DFT results

Within PBE0-D3(BJ)/SMD//B3LYP-D4 with 12 explicit outer waters, the aqueous equilibrium [RhCl5(H2O)]²⁻ + Cl⁻ ⇌ [RhCl6]³⁻ + H2O (remark: the same calculation in ωB97M-V/SMD missed its lab check; the method's mean absolute error on like measurements is 2.2 log units) is found to have a log10 of the binding constant at 25 °C of -5.5. A surface Ru atom (bonded to 9 Ru, and to S of the adsorbate; 1.2 Å below the adsorbate-free surface's top heavy atom; one of 2 alike) beside the adsorbed product of the step H2S → SH* + H* (H2S dissociates at a bond to H) on Ru(0001), with a quarter layer of O in hcp hollows (2×2) (coverage 0.99 per nm²) was studied in r2SCAN ΔSCF on r2SCAN+rVV10 geometries (remark: the product may have lower forms), where its core-level Ru 3d5/2 binding energy (from the Fermi level, calibrated to one measured line) equals 279.68 eV, its core-level Ru 3d5/2 binding-energy shift (relative to the substrate's own line) equals -0.32 eV, its initial-state part of the Ru 3d5/2 shift (relative to the substrate's own line) equals -0.29 eV and its final-state (screening) part of the Ru 3d5/2 shift (relative to the substrate's own line) equals -0.03 eV. Within transition-state theory on rev-vdW-DF2//r2SCAN+rVV10, the reaction [C2H3O2]* + Ti(NMe2)4 → NMe2* + [C2H3O2]Ti(NMe2)3 (Ti(NMe2)4 = tetrakis(dimethylamido)titanium) at a full inhibitor layer of acetic acid (bound by AcOH + OH* → C2H3O2* + H2O; 3.4 per nm²), less one molecule per cell, on amorphous SiO₂ surface with an OH density of 4.1 nm⁻² (in-plane cell area 1.45 nm², pressure of the gas 10 Pa) (remark: not checked against measurements; an unconfirmed saddle; one patch of a glass that a learned potential made; the slab has a lower form; with estimated vibrations) is found to have a log10 of the rate constant of the reaction from the adsorbed state in s⁻¹ (250 °C) of 0.7. A Ga atom (neighbours O at 1.88, 1.88, 1.95 and 2.02 Å; H at 1.71 Å; nearest metal In at 3.01 Å; 1.71 Å from the defect) at an O vacancy holding one H (charge +1; as H on metal; the missing O was bonded to 1 In and 2 Ga; nearest metals Ga at 1.8 Å, In at 2.1 Å, Ga at 2.8 Å, Ga at 3.2 Å and Ga at 3.2 Å) in amorphous In-Ga-Zn oxide (In:Ga:Zn = 1:3:2) was studied in r2SCAN (remark: such values missed their lab check; a learned potential made the glass), where its quadrupole coupling C_Q of ⁷¹Ga equals 25.1 MHz and its field-gradient asymmetry η equals 0.31.